According to DFT-LDA, Al5As3PSb (Cm, #8) (remark: doubtful: it includes the strain energy of another functional's geometry) has a formation energy referenced to the Imm2 phases of Al5As4Sb and Al5P4Sb of 1.880 meV/atom.